Simulation summary

compound & space group & theory & calculated band gap [eV] \\
\hline
MgAu$_2$SiTe$_4$ & I$\bar{4}$2m, tetragonal & PBE0 & 1.3 \\